Simulation summary

[HSEsol] monoclinic Zr4IrRh2Co [Pm, #6] (remark: doubtful: it includes the strain energy of another functional's geometry): energy relative to the composition-weighted average of Zr4Rh3Co and Zr4Ir3Co in their Pm forms = -6.460 meV/atom